DFT results

Compound; System; Method; Remark; Log10 of the zero-point-corrected reverse rate per second (at 125 °C); Log10 of the zero-point-corrected reverse rate per second (at 400 °C)
carbon dangling bond with three silicon back bonds near the interface between SiO₂ and the polar surfaces of 4H-SiC; 0.8 Å into the 4H-SiC from interface 2, the C face, (000-1), of 4H-SiC against SiO2, total charge 0, reaction: C-H → bare C + H on a nearby anion; RPBE + transition-state theory with a kT/h prefactor; "one path at one site in one model; the products have a lower arrangement; the same calculation in HSE06 missed its lab check"; 9.8; 11.3
Si dangling bond back-bonded to three Si atoms near the SiO₂/Si(001) interface (model 3); 0.8 Å into the Si from interface 2, total charge 0, reaction: Si• + H2O → Si-OH + H; LC-ωPBE + transition-state theory with a kT/h prefactor; "one path at one site in one model; the bonds that change differ from those named; the released atom ends up bonded, not free; the products have a lower arrangement; not checked against measurements"; 1.8; 6.5
near-interface Si dangling bond with Si-Ge, Si-O and Si-Si back bonds in the stack of SiO₂ on Si₀.₅Ge₀.₅(001) biaxially strained to match Si; 0.7 Å into the Si0.5Ge0.5 from interface 2, total charge 0, reaction: Si• + H2O → Si-OH + H; HISS + transition-state theory with a kT/h prefactor; "one path at one site in one model; the bonds that change differ from those named; the released atom ends up bonded, not free; only one step of a longer route, starting from an intermediate; not checked against measurements"; 2.8; 7.2
normal Si-O bond in the near-interface region of the HfO₂/Si(001) stack; 0.1 Å into the Si from interface 2, the lower (001) face of Si against HfO2, total charge 0, reaction: Si-O + H2 → Si-H + H-O; r²SCAN + transition-state theory with a kT/h prefactor; "one path at one site in one model; the products have a lower arrangement; not checked against measurements"; 5.8; 9.0
regular arsenic-arsenic bond near the interface of Al₂O₃ with the arsenic-terminated (001) face of In₀.₅Ga₀.₅As; 1.2 Å into the In0.5Ga0.5As from interface 1, the upper As-terminated (001) face of In0.5Ga0.5As against Al2O3, total charge 0, reaction: among the atoms of As-As + NH3, a step that breaks As-Al, O-Al and N-H and forms As-H; RPBE + transition-state theory with a kT/h prefactor; "one path at one site in one model; a more direct path may be much lower; the products have a lower arrangement; not checked against measurements"; 1.7; 6.5
three-N-backbonded Si dangling bond near the interface of SiO₂ on Si₃N₄; 2.0 Å into the amorphous Si3N4 from interface 1, total charge +1, reaction: Si-H → bare Si + H on a nearby anion; r²SCAN + transition-state theory with a kT/h prefactor; "one path at one site in one model; not checked against measurements"; 9.0; 10.8